Simulation summary

Crystal, Symmetry, Case, Functional, Result
Bi2BrLuO4, P4/mmm, -, HSE, calculated least direct gap 2.83 eV
GaNaO2, R-3m, -, r²SCAN, magnetic moment 0.00 μB per atom
Ca4K2O16Si4U, P-1, -, "r2SCAN, of the electrons alone, at long wavelengths", refractive index 1.690; birefringence 0.057
H2Li2Pd, I4/mmm, -, r2SCAN with the coupling to phonons, Sommerfeld coefficient γ in r2SCAN 0.89 mJ/(mol K²)
Mg2Pd, P-62m, -, r²SCAN, density 4.80 g/cm³; energy above competing phases 48 meV/atom; cohesive energy 2.99 eV/atom; states at Fermi level 0.33 per eV per atom
CFe6N2, C2/m, -, r²SCAN, density 6.93 g/cm³; energy above competing phases 134 meV/atom; cohesive energy 4.96 eV/atom; states at Fermi level 0.53 per eV per atom
KLiMoO4, Cc, -, DD-r2SCANH with spin-orbit coupling, excess of the least direct gap over the band gap by DD-r2SCANH 0.02 eV
ZnBe4Se5, R3m, "temperature: 300, bands: hse06, carriers: holes, doping: 19", perturbation theory (r2SCAN), "electronic permittivity, as AMSET was given it 5.7"